DFT results

We ran DFT-LDA on a 2D form of tin disulfide and found that its electron affinity χ is 5.42 eV. When CdHgCu4Si2Se8 [Pm] is calculated with GGA-PBEsol, the theoretical density is 5.904 g/cc, the mean distance to the closest neighbouring atom is 2.369 angstrom, the length of lattice vector a is 6.534 angstrom, the unit cell dimension b is 7.987 angstrom, the lattice parameter c is 6.765 angstrom and the β (conventional cell) is 90.05 degrees. When strontium ruthenium tin oxide (Sr₂RuSnO₆) [C2/m] (+3% uniaxial strain parallel to [001]) is calculated with GGA-PBE, the magnetic moment per atom is 0.20 μ_B/atom. We ran r2SCAN meta-GGA on Ga₂AlP₂Sb [Imm2] and found that its average volume per atom is 23.0 Å³ per atom. We ran EAM (force field) on the Ti-Ta-Al compound TiTaAl₂ [P3m1] (remark: doubtful: it relaxed to a cell whose proportions differ from the given one's by over 8%) and found that its average volume per atom is 17.5 Å³ per atom. We ran GGA-PBE on potassium yttrium aluminum antimonide (KYAl₂Sb₂) [Pmm2] (external pressure of 3 GPa) and found that its length of lattice vector a is 3.967 angstrom, its unit cell dimension b is 4.299 angstrom, its theoretical density is 4.389 g/cc, its mean distance to the closest neighbouring atom is 2.858 angstrom and its average distance from the Al site to its first coordination shell is 2.644 angstrom. When the Hg-Zn-Sn compound HgZn₂Sn [F4̄3m] (external pressure of 2 GPa) is calculated with PET-OMat-S (machine-learned potential), the average volume per atom is 20.8 Å³ per atom. We ran revPBE+D3(BJ) on a sheet of PbZnTe2 (+1% biaxial strain in its plane) (remark: doubtful) and found that its electron affinity χ is 3.98 eV. When gray selenium (Se) is calculated with GGA-PBEsol, the theoretical E_gap is 0.40 eV. In experiments on it, the band gap is 1.84 eV (gray, helical chains). We ran GGA-PBEsol on CdHgBe2S4 [P3m1] (+0.75% uniaxial strain along [0001]) and found that its strain energy is 0.449 meV/atom and its uniaxial stress (tension positive) is 1.005 GPa. When B2 RuGa is calculated with rev-vdW-DF2, the elastic stiffness coefficient c44 is 107.6 GPa, the polycrystalline Poisson's ratio ν (Hill average) is 0.308, the longitudinal sound speed in the polycrystalline material is 5.654 km s⁻¹, the polycrystalline transverse sound velocity is 2.978 km s⁻¹ and the Θ_D (elastic) is 412.5 K. When InGaPAs [R3m] is calculated with GGA-PBE, the length of lattice vector a is 4.137 angstrom, the lattice parameter c is 40.72 angstrom, the theoretical density is 4.795 g/cc and the mean distance to the closest neighbouring atom is 2.514 angstrom. When chromium zirconium nitride (CrZrN₂) [P4/mmm] is calculated with GGA-PBEsol, the length of lattice vector a is 3.112 angstrom, the lattice parameter c is 4.355 angstrom, the theoretical density is 6.743 g/cc and the mean distance to the closest neighbouring atom is 2.177 angstrom. We ran GGA-PBE on titanium vanadium oxide (TiVO₄) [Pmmm] ((001) in-plane biaxial strain of -1.5%) and found that its DOS within ~0.4 eV of E_F is 0.375 states/eV per atom, its spin polarization around the Fermi energy is 88.80 %, its max. atomic spin moment m_s is 1.035 Bohr magnetons, its strain energy is 8.948 meV/atom and its mean in-plane stress (negative in compression) is -9.157 GPa. We ran PET-OMat-S (machine-learned potential) on CuGaSSe [P3m1] (-1% biaxial strain in the (11-20) plane) and found that its average volume per atom is 21.1 Å³ per atom. We ran PET-MAD-S 1.6+D3(BJ) (machine-learned potential) on PbGeSi4N8 [F-43m] and found that its compression modulus is 252 GPa.